According to HSE06 ΔSCF on r²SCAN+rVV10 geometries, an F atom (bonded to Hf of the surface) of reacted ClF3 (split into ClF2 (on Hf) and F (on Hf)) on hydroxylated m-HfO₂(1̄11) slab with 2.3 singly coordinated and 2.3 bridge-bonded OH groups per nm² of surface (surface concentration Γ = 0.76 nm⁻²) (remark: not checked against measurements; other products may be lower) has a core-level F 1s binding-energy shift relative to F bonded to Cl in gaseous ClF₃, a mean over 3 such atoms of -4.34 eV.